DFT results

According to HSE06 hybrid DFT, the Sc3Ru2Co (010) surface (Cmmm, #65) (6.6 Å film) has a workfunction of 4.3 eV.

According to HSE06 hybrid DFT, Cd substituting for In (Cd_In) in InGaF6 (R-3, #148) (1 in 4) has a calculated widest band gap in the vicinity of the Fermi level of 5.790 eV, a calculated electronic gap between occupied and empty levels of 0.000 eV, a total spin moment m_s of the cell of 1 μ_B and a maximum local spin moment of 0.177 μ_B.

According to GGA-PBEsol, a neutral Br antisite on the Cl site (Br_Cl) in a sheet of ZrBrCl (36-atom cell) has an ionization energy of 4.4 eV.

At the r2SCAN meta-GGA level, In substituting for Pt (In_Pt) in Sr3CuPtO6 (C2/c, #15) (1 in 4) (remark: not the ground state) shows a unit-cell edge length a of 9.392 Å, a b-axis length of 9.822 Å, a cell length c of 6.706 Å, a ⟨d_NN⟩ (dopant site, 6-fold coordination) of 2.158 Å and a per-atom volume change ΔV/V_0 of 1.580 %.

According to mBEEF, W substituting for Sn (W_Sn) in A15 Mo3Sn (Pm-3n, #223) (1 in 8) has a density of states within about 0.4 eV of the Fermi energy of 0.637 states/eV per atom.

According to r2SCAN meta-GGA, the Sc4AsS3 (100) surface (I4/mmm, #139) (13.1 Å film) has a specific surface energy of 0.6 J/m².

According to r2SCAN meta-GGA, a neutral Sb-site vacancy (V_Sb) (next to 1 Se and 5 Te) in a sheet of Sb6SeTe8 (30-atom cell, from the pure elements) has a formation enthalpy of 1.5 eV.

At the r2SCAN meta-GGA level, the (10-10) surface of SrCu3Si2 (P63/mmc) (3.5 Å film) shows a density of states within about 0.2 eV of the Fermi energy of 0.242 states/eV per atom.

According to r2SCAN meta-GGA, Sn substituting for Mg (Sn_Mg) (13-fold site) in Mg2Ga (P-62c, #190) (8.33% Sn) has a density of states within about 0.4 eV of the Fermi energy of 0.312 states/eV per atom.

According to HSE06 hybrid DFT, MnAgZn (P4/nmm) has a calculated energy gap of 0.0 eV.

According to r2SCAN meta-GGA, Li substituting for Ga (Li_Ga) in Ca6MgGa (C2/m, #12) (1 in 4) (remark: doubtful) has a substitution energy of 1.0 eV.

According to r2SCAN meta-GGA, Pb substituting for Sn (Pb_Sn) in NaCl-type SnSe (1 in 16) has a substitution energy of -0.5 eV.

At the MS1 level, Ga substituting for In (Ga_In) (site 1 of 2) in CuZn3InS5 (P1, #1) (1 in 4) (remark: doubtful: it includes the strain energy of another functional's geometry) shows a substitution energy of -0.3 eV.

According to r2SCAN meta-GGA, InGaTeS (Pm, #6) has a conduction-band effective mass of 0.17 mₑ.

According to BEEF-vdW, the Mg2Ni4C (001) surface (I41/amd, #141) (16.8 Å film) (remark: doubtful: it includes the strain energy of another functional's geometry) has a specific surface energy of 1.3 J/m².

At the HSE06 hybrid DFT level, As substituting for Sn (As_Sn) in chalcopyrite CdSnP2 (I-42d, #122) (1 in 8) (remark: doubtful: it includes the strain energy of another functional's geometry) shows a substitution energy of 1.6 eV.

According to HSE03+SOC, the BaScAu (101) surface (P4/nmm, #129) (12.1 Å film) has a calculated energy gap of 0.0 eV.

According to SCAN, Mg4CdTe5 (R3m, #160) has a conduction-band effective mass of 0.17 mₑ.

According to rev-vdW-DF2, a neutral Cs-site vacancy (V_Cs) in Cs2TcCl4I2 (I4/mmm, #139) (36-atom cell) has a density of states within about 0.4 eV of the Fermi energy of 0.889 states/eV per atom.

At the r²SCAN+SOC level, KBaTa2O6 (Fm-3m) shows a density of states within about 0.4 eV of the Fermi energy of 0.173 states/eV per atom.

According to HSE06 hybrid DFT, a neutral O vacancy (site 1 of 8) in CaLa3Ti4O12 (Pm) (40-atom cell, from the pure elements) (remark: doubtful: it includes the strain energy of another functional's geometry) has a formation enthalpy of 6.2 eV.

In the lab, V (bcc, Im-3m) shows a mean surface energy of 2.5 J/m². At the HISS level, the (11-20) surface of V (Im-3m) (10.7 Å film) (remark: doubtful: it includes the strain energy of another functional's geometry) shows a specific surface energy of 2.7 J/m².

At the r²SCAN+D3(BJ) level, BiSb5Se6Te3 (P1, #1) shows a unit-cell edge length a of 4.128 Å, a b-axis length of 10.16 Å and a cell length c of 10.94 Å.

At the N12 level, the (10-10) surface of Ni3Au2CuSn6 (P-31m) (6.1 Å film) shows a workfunction of 3.9 eV.